Calculated properties

Within HSE, L12 Ni3Ge in Pm-3m (-4.5% equibiaxial strain in (111)) is found to have a calculated band gap of 0.0 eV.
Within HSE, β-gallia (+2.4% equibiaxial strain in (100)) is found to have a calculated band gap of 4.0 eV. Experimentally, unstrained Ga2O3 (C2/m) has a band gap of 4.8 eV.